DFT results

1. clean InAs(110) slab, surface In atom (bonded to 3 As, and to O of the adsorbate; 0.3 Å below the adsorbate-free surface's top heavy atom) beside the adsorbed product of the step MeOH → OMe* + H* (MeOH dissociates at a bond to H), surface coverage 0.64 nm⁻²: PBEsol ΔSCF on r2SCAN+rVV10 geometries (remark: its lab check passed, but had no case like this; the product may have lower forms) core-level In 3d5/2 binding-energy shift (relative to the substrate's own line) -0.21 eV
2. P21/c monoclinic HfO₂ with 12.5% Y and 6.25% Ge cation-site substitution and 3.12% compensating O-site vacancies, stress-free, Hf₂₆Y₄Ge₂O₆₂ SQS supercell, one configuration: r2SCAN meta-GGA (remark: not checked against measurements) mean optical permittivity 4.39
3. w-aluminum nitride, O–Mg defect pair (ON–MgAl), charge +1, spin 1/2, about Cs symmetry, nucleus: O with 3 Al at 1.89 to 1.93 Å and 1 Mg at 2.02 Å, part of the defect, 3.36 Å from the atom with the most spin: HSE06 hybrid DFT principal ¹⁷O hyperfine value (smallest in size) -0.07 MHz, principal ¹⁷O hyperfine value (middle in size) 1.69 MHz, principal ¹⁷O hyperfine value (largest in size) 1.71 MHz, core-polarization part of the isotropic ¹⁷O hyperfine coupling 0.30 MHz
4. Ta₅N₆ (tantalum nitride) (space group P6₃/mcm), Ag diffusing interstitially: PBEsol on r2SCAN geometries (remark: not checked against measurements; a lower path may be missing; may be a little too low, as the path may rely on the cell's periodic images) migration barrier (within the (001) plane) 3.99 eV, upper bound on the migration barrier (in all three dimensions) 6.74 eV, solution energy at the highest saddle (against bulk Ag) 8.50 eV
5. zinc-blende gallium(III) phosphide (space group F4̄3m), P vacancy (VP), total magnetic moment 1 μB for q = 0 and 0 μB for q = -1: HISS (remark: one charge is never the lowest (negative U)) mass-weighted displacement ΔQ between the charge states (0/-1) 8.91 amu^½ Å, largest displacement of an atom between the charge states (0/-1) 0.80 Å
6. interfacial N dangling bond backed by two Si and one Ga, with H added, in Si₃N₄ on the polar faces of Al₀.₂₅Ga₀.₇₅N, interface 1, a-Si₃N₄ on the metal face of Al₀.₂₅Ga₀.₇₅N(0001), 1.4 Å into the Si₃N₄: r2SCAN meta-GGA (remark: one site in one model; a lower structure may be missing; not checked against measurements) passivation reaction energy (negative if exothermic) exchanging atoms with H2 molecules (Fermi level at mid-gap of Al0.25Ga0.75N) -1.24 eV
7. N on O's site with added H near the interface of amorphous Al2O3 on bixbyite In2O3(001), 7.2 Å into the bixbyite In2O3 from interface 1: HSE06 hybrid DFT (remark: one site in one model; the passivant doesn't stay bonded at the defect; a nearby site is lower; a lower state of another sort isn't counted; includes a wider rearrangement of the stack; an unsure charge correction; its depth differs with its charge; this method missed its lab check) transition level above valence band of bixbyite In2O3 (+6/+5) 0.67 eV
8. B substituting for Si at the coincidence interface of C54 TiSi2(001) with bcc Ta(110), substituting for Si 4.1 Å from the interface plane, one solute atom per 1.18 nm², matched at 6:15 surface cells, rotated by 10.7°, Ta strained by 1.6% and 0.2%, with a the shortest axis and c the longest: r2SCAN meta-GGA (remark: not checked against measurements; an idealized interface, with no sites tried inside the Ta; may depend strongly on the coverage; the solute relaxes over 1 Å off that site) segregation energy from a substitutional site in bulk TiSi2 (negative if bound) -1.14 eV
9. unsupported 6-cation-layer slab model of the brookite TiO₂ (010) surface, indexing cell 9.2 Å × 5.4 Å × 5.1 Å, H₂O uptake of 2 per 47 Å² per side: r2SCAN+rVV10 (remark: not checked against measurements) mean bond length of OH bound to 2 cations (at the surface) 2.01 Å, mean Bader charge of OH bound to 2 cations (at the surface) -0.62 e, mean bond length of H2O bound to 1 cation (at the surface) 2.13 Å, mean Bader charge of H2O bound to 1 cation (at the surface) 0.04 e
10. CH₃OH* → CH₃* + OH* on ruthenium(101̄5) with a preadsorbed acac layer of 1.8 acac per nm², 1.69 nm² cell, acac: acetylacetonate: RPBE//rev-vdW-DF2 (remark: the barrier may be too high, as the path starts above the reactants' lowest state; the clean surface was searched harder than the layer; the clean surface's cell may differ in width) energy of the transition state less that on the clean surface, both relative to the gas 0.49 eV
11. clean (111) surface of copper, C atom (in CH2; bonded to 2 H, and to 3 Cu of the surface) of the adsorbed product of the step Me* → CH2* + H* (earlier: Me is adsorbed alone), surface coverage 1.14 nm⁻²: r2SCAN ΔSCF on r2SCAN+rVV10 geometries (remark: the product may have lower forms) core-level C 1s binding energy (from the Fermi level, calibrated to one measured line) 282.56 eV
12. dissociation of adsorbed HCHO into adsorbed HCO and H on the Al/Ru-terminated RuAl(110) surface: harmonic transition-state theory on rev-vdW-DF2 (remark: this method missed its lab check on barriers) log10 of the backward rate constant in s⁻¹ (300 °C, per site at unit coverages) 7.4, log10 of the reaction probability per collision from the gas (300 °C) 0.0